Calculated properties

Compound  Space group  System  measured  Functional  Remark  Surface energy [J/m²]
trigonal PtSb<sub>2</sub>  P-3m1  (10-10) surface plane, 10.4 Å thick film  -  PBE+D3(BJ)-ATM+SOC  doubtful: it includes the strain energy of another functional's geometry  1.0
rhombohedral InGa<sub>2</sub>Al<sub>2</sub>As<sub>5</sub>  R3m  (11-20) surface plane, 8.1 Å thick film  -  PBEsol  -  0.7
trigonal LaY<sub>2</sub>LuO<sub>6</sub>  P3m1  (11-20) surface plane, 5.5 Å thick film  -  RPBE  doubtful: it includes the strain energy of another functional's geometry  1.1
trigonal V<sub>2</sub>C  P-3m1  (10-10) surface plane, 5.0 Å thick film  -  PBE  doubtful: it includes the strain energy of another functional's geometry  3.4
B2 CoAl  Pm-3m  (110) surface, 6.0 Å film  -  PBE  -  2.2
Al  Fm-3m  (001) surface, 4.0 Å film  Al (fcc, Fm-3m): mean surface energy = 1.1 J/m²  MEAM (force field)  -  0.8
osbornite (TiN)  -  (110) surface plane, 7.4 Å thick film  -  PBEsol  -  3.1
trigonal Co<sub>2</sub>Pd  P-3m1  (11-20) surface plane, 3.9 Å thick film  -  LDA  doubtful: it includes the strain energy of another functional's geometry  2.8